crystal & space group & theory & remark & top zone-centre optical mode [cm-1] \\
\hline
tetragonal AsMgNa & P4/nmm, no. 129 & GGA-PBEsol & without LO-TO splitting & 310 \\